- Rh (Fm-3m), in hydrostatic tension: DFT (r2SCAN) (remark: run without spin, though a magnetic state lies lower at the highest stress) smallest elastic wave modulus under an average linear strain of 6% 74.4 GPa, smallest elastic wave modulus under an average linear strain of 8% 61.9 GPa
- Al (Fm-3m, No. 225), strained along the (110) plane normal, no lateral cell relaxation: DFT (r2SCAN) stiffness of the softest long-wavelength acoustic mode at a tensile strain of 12% 6.1 GPa, stiffness of the softest long-wavelength acoustic mode at a tensile strain of 15% 2.6 GPa